Cs2Ni3Te4 (Fmmm)
functional: PET-OMat-S (machine-learned potential)
lowest optical phonon at the zone centre (negative if imaginary): 32.90 cm⁻¹

monoclinic In4GaAs3Sb2 (Cm)
functional: DFT (PBEsol)
lowest optical phonon at the zone centre (negative if imaginary): 35.34 cm⁻¹